| Formula | Symmetry | Case | Theory | Remark | Result |
|---|---|---|---|---|---|
| tetragonal BaTiO3 | P4mm | Er on Ba's site | DD-RSH-CAM | the perfect host is probably unstable at 0 K; a further charge may be stable; this method missed its lab check | highest stable charge 1 e; lowest stable charge 0.00 e |
| α-Bi2Se3 | - | interstitial oxygen (O_{i}) | DD-RSH-CAM | a lower state may be missing; a further charge may be stable; a charge may not be stable; this method missed its lab check | highest stable charge 0.00 e; lowest stable charge -2 e |
| ordered Mg0.125Zn0.875Se | F-43m, cubic | titanium substituting for zinc (TiZn), ordered alloy, Wyckoff position 4b, coordinated by 4 Se at an average distance of 2.47 Å | DD-RSH-CAM | a further charge may be stable; this method missed its lab check | highest stable charge 2 e; lowest stable charge 0.00 e |
| zinc-blende GaSb | - | interstitial gold (Au_{i}) | r2SCAN+rVV10 with HSE06 band edges | a lower state may be missing; a further charge may be stable | highest stable charge 1 e; lowest stable charge 0.00 e |
| ZnInGaO4 | R3m | Sr on In's site | r2SCAN with HSE06 band edges | this method missed its lab check | highest stable charge 1 e |
| ordered Mg0.75Cd0.25Te | P-43m, cubic | interstitial chromium (Cr_{i}), ordered phase of the alloy | HSE06 | a lower state may be missing; a further charge may be stable; this method missed its lab check | highest stable charge 2 e; lowest stable charge 0.00 e |
| antimony adatom on free-standing single-layer 1T-ZrS2 | - | - | dielectric-dependent range-separated hybrid r2SCAN | a further charge may be stable | highest stable charge 2 e; lowest stable charge -1 e |
| ordered Ga0.25Al0.75P | P-43m, cubic | ruthenium substituting for gallium (RuGa), ordered phase of the alloy | r2SCAN with HSE06 band edges | - | highest stable charge 1 e |